Formula & Symmetry & Case & Method & Result \\
\hline
CoNiAl$_{12}$ & P-1 & uniaxial [001] strain of -1.2% & LAK & density of electronic states g(E) within roughly 0.4 eV on either side of the Fermi level 0.382 states/eV per atom \\
CeNiAlSi$_3$ & Cmcm & - & MS1 & density of electronic states g(E) within roughly 0.4 eV on either side of the Fermi level 0.717 states/eV per atom \\
Mn$_2$Pd$_3$Ag$_4$Au$_2$ & C2/m & magnetic ordering: ferromagnetic & r²SCAN+rVV10 & density of electronic states g(E) within roughly 0.4 eV on either side of the Fermi level 0.334 states/eV per atom; degree of spin polarisation around E$_F$ -17.63 %; maximum spin magnetic moment on a single atom 4.378 μB \\
Ba$_2$Mg$_6$Si$_2$Ge & Cm & - & r²SCAN & density of electronic states g(E) within roughly 0.4 eV on either side of the Fermi level 0.359 states/eV per atom \\
ordered RuSi$_{0.5}$Ge$_{0.5}$ & Fm-3m & - & PBEsol & density of electronic states g(E) within roughly 0.4 eV on either side of the Fermi level 0.215 states/eV per atom; E − E(P-3m1 ordering) 10.89 meV atom⁻¹ \\
Cu2TlBSe4 & Ama2 & - & PBEsol & density of electronic states g(E) within roughly 0.4 eV on either side of the Fermi level 0.237 states/eV per atom \\
Co$_5$Al$_4$Ge & P4/mmm & spin polarization neglected & BEEF-vdW & density of electronic states g(E) within roughly 0.4 eV on either side of the Fermi level 0.632 states/eV per atom \\
As$_8$Te$_3$ & R-3m & - & r²SCAN & density of electronic states g(E) within roughly 0.4 eV on either side of the Fermi level 0.181 states/eV per atom \\